Computed values

* monoclinic ordered Hg₀.₅Cd₀.₅Te (Cm, No. 8), holes in the valence band: r2SCAN with spin–orbit coupling (remark: The undoped crystal's own electrons and holes change the coefficient by 10 μV/K or more up to 10¹⁸ per cm³ at 300 K, up to 10¹⁹ at 600 K and up to 10¹⁹ at 900 K, and the second set's often at heavier doping and lower temperature too. Those values, of which some even have their sign reversed, hang on the gap, and on giving electrons and holes the same relaxation time. r2SCAN usually makes a gap too narrow. HSE06 gives these bands a gap of 0.46 eV) S (600 K, doping 1e+18 cm⁻³) -60 uV/K, S (600 K, doping 1e+19 cm⁻³) 234 uV/K, S (600 K, doping 1e+20 cm⁻³) 164 uV/K, S (600 K, doping 1e+21 cm⁻³) 54 uV/K
* InGa2AlS6 (C2/c): r2SCAN with spin–orbit coupling intrinsic thermopower at 900 K with a scattering rate proportional to the density of states -931 uV/K